Calculated properties

HSE06@PBE predicts that MgSnO2 in Pm (at p = 5 GPa) has a calculated Eg of 1.77 eV.
Experimentally, MoP (P-6m2) has a density of 7.271 g/cm³ (X-ray). DFT (PBEsol) predicts that MoP in P63/mmc (starting from the P63/mmc structure) has a crystal density of 7.468 g/cm³, an avg. NN distance rNN of 2.434 Å, a unit-cell edge length a of 3.200 Å, a lattice parameter c of 12.73 Å and a minimum distance from Mo to any other atom of 2.430 Å.
revPBE gives FeCoPt2 in F-43m a magnetic moment of 1.36 Bohr magnetons per atom.
PBE+U predicts that Ba2PrMn3O9 in P-3c1 has a unit-cell edge length a of 5.615 Å and a lattice parameter c of 13.63 Å.